Computed values

B3LYP-D4/C-PCM with no outer waters run on [VCl2(OH)2(H2O)2]⁻(aq), octahedral coordination, spin triplet finished: length of the V–Cl bond = 2.460 Å, r(V-OH) = 1.884 Å, shortest V–OH2 bond length = 2.193 Å, longest V–O(aqua) distance = 2.213 Å